Calculated properties

According to HSE06 on r2SCAN geometries, a Zn atom (bonded to 3 O; to 4 O without the defect; 1.92 Å from the defect) at an O vacancy (charge 0; the missing O was bonded to 1 Ga and 3 Zn; nearest metals Zn at 1.7 Å, Zn at 1.7 Å, Zn at 1.9 Å, Ga at 2.1 Å and Ga at 3.3 Å) in amorphous In-Ga-Zn oxide (In:Ga:Zn = 1:3:6) (remark: such values missed their lab check; a learned potential made the glass) has a QCC C_Q for Zn-67 of 17.3 MHz.
At the PBEsol + harmonic transition-state theory on rescaled r2SCAN geometries and vibrations level, interstitial I diffusion in ruthenium aluminide [Pm-3m, cubic] (at rest I takes a site of Al and pushes that atom out, under 1 bar each of HI and H2, as if the solution stayed dilute and no compound formed) (remark: not checked against measurements; the lowest interstitial has a host atom off its site, which may take a high barrier to reach; the small cell strains the interstitial, raising its energy; the small cell strains the saddle, raising its energy; reaching this path from the most stable site may cost more) shows a log10 P (permeability in atoms/m/s, T = 100 °C) of -113.6, a log10 P (permeability in atoms/m/s, T = 400 °C) of -55.3 and a log10 P (permeability in atoms/m/s, T = 800 °C) of -28.2.
At the DD-PBE0 on HSE06 geometries level, the H–H complex (H<sub>i</sub>–H<sub>i</sub>) in zircon-type ZrSiO<sub>4</sub> (charge -1, spin 1/2, about C1 symmetry, nucleus: Zr with 8 O at 2.15 to 2.30 Å and 2 H at 2.29 to 2.46 Å, 3.63 Å from the atom with the most spin) (remark: hardly checked against measurements for such a metal; this charge is never the stable one; much of the isotropic part may be the PAW potential's error; the isotropic part is numerically unsure by about 3 MHz; the orbital term is left out, and may be large; the isotropic part lacks core polarization) shows an isotropic hyperfine parameter a for zirconium-91 of 15.0 MHz.
According to r²SCAN, an O atom (bonded to 1 In and 2 Ga; 3.98 Å from the defect) at an O vacancy holding one H (charge +1; as H on metal; the missing O was bonded to 1 In, 1 Ga and 1 Zn; nearest metals Ga at 1.9 Å, In at 2.1 Å, Zn at 2.2 Å, Ga at 3.5 Å and Zn at 3.6 Å) in amorphous oxide with a metal composition of In:Ga:Zn = 1:4:1 (remark: such values missed their lab check; a learned potential made the glass) has a ¹⁷O quadrupolar coupling constant C_Q of 4.50 MHz and an asymmetry η<sub>Q</sub> of the quadrupole coupling tensor of 0.51.
According to ωB97M-V//ωB97X-D3(BJ), the gas-phase dissociative ionization e⁻ + Cr(C2Me2)(CO)4 → Cr(C2Me2)(CO)3⁺ + CO + 2 e⁻ (C2Me2: 2-butyne) (remark: not checked against measurements; far from the other functionals; a ground state's spin is unsure) has a reaction threshold energy from thermochemistry at 0 K of 7.72 eV.
According to r²SCAN, an O atom (bonded to 1 Ga and 2 Zn; 3.51 Å from the defect) at an O vacancy with one H 4.0 Å away (charge -1; as H on metal; the missing O was bonded to 1 Ga and 2 Zn; the metals nearest to the vacant site are Zn at 1.4 Å, Zn at 1.7 Å, Ga at 2.1 Å, Ga at 3.1 Å and Zn at 3.2 Å) in amorphous Ga-Zn mixed oxide with a molar Ga-to-Zn ratio of 1:2 (remark: such values missed their lab check; a learned potential made the glass; metals trap two of the electrons, and in HSE06 such forms are almost never as stable as charge +1) has a ¹⁷O quadrupolar coupling constant C_Q of 4.83 MHz and an asymmetry η<sub>Q</sub> of the quadrupole coupling tensor of 0.35.
According to a mean-field microkinetic model on optB88-vdW//rev-vdW-DF2 (worse than guessing on published processes), thermal ALD of W on W(110) from WF6, then AlH3(N(CH3)3) (doses: 10 Pa for 2 s then 100 Pa for 10 s, with 5 s purges) (remark: this model missed its lab check; some by-products' volatility is assumed; saturation is unsure, as dense layers rebuild the surface; the cycles deposit an excess of the co-reactant's metal, off the film's composition, with solid C favoured; the co-reactant alone keeps depositing its own metal) has a net growth per cycle (GPC) of W at 400 °C of 6.9 atoms/nm².
According to r²SCAN, P on S's site in Zn4SeS3 [P-43m] (an ordered alloy) has a nearest-neighbour P–Zn distance, charge state 0 of 2.30 Å and an off-center distance of the P dopant, charge state 0 of 0.06 Å.
At the DD-PBE0 on HSE06 geometries level, the Zr–Ca complex (Zr<sub>Hf</sub>–Ca<sub>Hf</sub>) in m-hafnia (charge -1, spin 1/2, about C1 symmetry, nucleus: Hf with 7 O at 2.04 to 2.24 Å, 3.2 Å from the atom with the most spin) (remark: this charge is never the stable one; the isotropic part lacks core polarization) shows a Hf-177 isotropic HFCC of -5.60 MHz and a ¹⁷⁷Hf anisotropic hyperfine parameter b (A∥ = a + 2b) of -0.22 MHz.
According to HSE06, In_Hf defect near the interface between amorphous HfO<sub>2</sub> and the amorphous InGaZnO<sub>4</sub> beneath it (0.4 Å into the amorphous HfO2 from interface 1, at a site bonded to 6 O) (remark: one site in one model; a metastable level; includes a wider rearrangement of the stack; involves a charge at which the stack's own anions bond to each other; not converged with the cell's size; this method missed its lab check) has a (+1/0) charge transition level above the a-InGaZnO<sub>4</sub> VBM of 1.98 eV, an E<sub>C</sub> − E<sub>t</sub> (+1/0, a-InGaZnO<sub>4</sub>) of 0.64 eV, a (+1/0) charge transition level above the a-HfO<sub>2</sub> VBM of 1.71 eV and an E<sub>C</sub> − E<sub>t</sub> (+1/0, a-HfO<sub>2</sub>) of 3.85 eV.
At the RPBE ΔSCF on r2SCAN+rVV10 geometries level, a surface Ti atom (bonded to 5 N, and to W of the adsorbate; level with the adsorbate-free surface's top heavy atom) beside the adsorbed product of the step W(CO)6 → W(CO)5* + CO* on bare (100) face of TiN (coverage 0.86 per nm²) (remark: its lab check passed, but had no case like this; the program warned about the relaxation's electronic state; the product may have lower forms) shows a Ti 2p3/2 CLS relative to the substrate component of 0.22 eV.
At the r2SCAN+rVV10//rev-vdW-DF2 level, the C(CH<sub>3</sub>)(Si)CHCHCHCH ring adsorbed on the silicon-terminated (210) face of HfSi (axes ordered b < c < a) (remark: the same calculation in rev-vdW-DF2 missed its lab check; some starts fell apart, so it may be short-lived) shows an E<sub>form</sub> (ref. CH<sub>4</sub>(g), SiH<sub>4</sub>(g), H<sub>2</sub>(g)) of 6.64 eV.
At the PBEsol on r2SCAN+rVV10 geometries level, tetragonal (P4mm) PbZr<sub>0.5</sub>Ti<sub>0.5</sub>O<sub>3</sub>(001) sandwiched between short-circuited Cr(001) electrodes (16 cation planes thick, ending in (Zr,Ti)O2 below and PbO above, ordered alloy, bcc Cr strained to fit the film, abrupt single-domain model) (remark: not checked against measurements; sensitive to spin; a band edge may be pinned at the Fermi level; carriers spilled into the film in r2SCAN+rVV10, so barriers and fields reflect a pinned band edge, not the interface; electrons in the film probably pin an interface's barrier; such voltages were far off in lab checks, mostly with the wrong sign) shows a V<sub>built</sub>-in (top-electrode minus bottom-electrode electron barrier, zero electric displacement) of 0.08 V.
According to CCSD(T)//ωB97X-D3(BJ), the gas-phase dissociation Ni(allyl)2 → Ni(allyl) + allyl (remark: not checked against measurements; a large triples correction) has a dissociation energy at 0 K of 3.87 eV.
At the optB88-vdW//rev-vdW-DF2 level, the reaction Ru(Me-amd)2(CO)2* → Ru(CH3NC(CH3)NCH2)(Me-amd)(CO)2* + H* on Ru(0001) precovered with 5.0 O per nm² (1.59 nm² cell, Me-amd: N,N'-dimethylacetamidinate) (remark: the same calculation in rev-vdW-DF2 missed its lab check on clean surfaces' barriers) shows an activation energy (E<sub>a</sub>) relative to the adsorbed reactant state of 0.55 eV, a saddle-point energy with respect to the gaseous reactant of -3.20 eV and a TS energy shift, covered minus clean surface, gas-referenced of 0.92 eV.
According to LAK on r2SCAN geometries, an O atom (bonded to 4 Zn; 3.52 Å from the defect) at an O vacancy holding one H (charge -1; as H on metal; the missing O was bonded to 4 Zn; nearest metals Zn at 1.6 Å, Zn at 1.8 Å, Zn at 1.8 Å, Zn at 2.5 Å and Zn at 3.4 Å) in amorphous Ga-Zn oxide (Ga:Zn = 1:5) (remark: such values missed their lab check; a learned potential made the glass; metals trap two of the electrons, and in HSE06 such forms are almost never as stable as charge +1) has a ¹⁷O quadrupolar coupling constant C_Q of 2.35 MHz.
According to HSE06 on r2SCAN geometries, an O atom (bonded to 2 In and 1 Zn; 1.73 Å from the defect) at interstitial H (charge +1; as a hydroxyl; nearest metals Zn at 2.2 Å, Zn at 2.6 Å, Ga at 2.7 Å, Ga at 2.8 Å and In at 2.9 Å) in amorphous oxide with a metal composition of In:Ga:Zn = 1:2:1 (remark: such values missed their lab check; a learned potential made the glass) has a ¹⁷O quadrupolar coupling constant C_Q of 5.11 MHz.
At the RPBE//r2SCAN+rVV10 level, a neutral Be atom on In's site in clean (110)-oriented InAs surface (1.57 nm² cell) (remark: r2SCAN+rVV10 missed its lab check; may include the trapping of the dopant's carrier) shows a total-energy difference E<sub>surface</sub> layer − E<sub>6th</sub> layer of 0.33 eV, a segregation energy from the 6th to the 2nd atomic layer, negative if favorable of 0.25 eV, an E(layer 3) − E(layer 6) of 0.00 eV and an E<sub>seg</sub>(6→4), negative = favourable of 0.00 eV.
According to r2SCAN+rVV10, single H atom on free-standing 1L h-BN with a 21.8° 5–7 tilt grain boundary and B–B bonds (the relaxed defect's two sides differ, and one is called the upper) (remark: not checked against measurements; roughly relaxed, and needn't be a minimum or a saddle) has an energy with respect to the isolated atom, constrained at the neck of the widest channel of 0.41 eV.
According to HSE06, the Ga–B complex (Ga<sub>As</sub>–B<sub>Ga</sub>) in zincblende gallium arsenide (charge -1, spin 1/2, about Cs symmetry) has a net unpaired spin on all arsenic atoms combined of 0.38 electrons, a net unpaired spin on all boron atoms combined of 0.00 electrons and a net unpaired spin on all gallium atoms combined of 0.63 electrons.
According to HISS, the Ta interstitial (Ta<sub>i</sub>) in wurtzite gallium nitride [P6<sub>3</sub>mc, hexagonal] (net spin 1 μB at charge +4 and 0 μB at charge +3, in a metastable form at charge +3) (remark: the same atoms are lower as another defect; an unsure charge correction; such values missed their lab check) has a vertical luminescence energy for conduction-band electron capture, initial defect charge +4 of 1.28 eV, a Franck-Condon photoionization energy for electron release from charge +3 of 4.04 eV and a vertical optical ionization energy, hole to the valence band, initial charge state +4 of 2.78 eV.
At the rev-vdW-DF2 level, the band of the skeletal bend at CH bonded to two C and Pt (mixed with the skeletal bend at C bonded to three C; the higher in wavenumber of 2 such; one mode per cell) at the reacting site after the step Pt(MeCp)Me3 → Pt(MeCp)Me2* + Me* on clean (111) surface of iridium (1.0 nm² cell) (remark: such values missed their lab check in r2SCAN+rVV10; other bonds also changed, which the equation doesn't show; the product may have lower forms) shows a band position (harmonic approximation) of 564 cm-1.
At the G0W0@ωB97X-D3(BJ)//ωB97X-D3(BJ) level, gaseous Ge(OEt)2 (name: diethoxogermanium) (remark: not checked against measurements) shows a vertical ionization energy from occupied level 14 (counted from the HOMO, degenerate levels as one) of 20.4 eV, a vertical ionization energy from occupied level 15 (counted from the HOMO, degenerate levels as one) of 23.9 eV and a vertical ionization energy from occupied level 16 (counted from the HOMO, degenerate levels as one) of 30.3 eV.
According to HISS, missing O atom with N added, near the boundary of amorphous HfO<sub>2</sub> on amorphous SiO<sub>2</sub> (2.7 Å into the amorphous HfO2 from interface 1) (remark: one site in one model; includes a wider rearrangement of the stack; a lower structure may be missing; the defect moves or rebonds away from this site; not checked against measurements) has a dissociation energy for release of a free N atom, defect charge q = +2 in both initial and final states of 1.16 eV.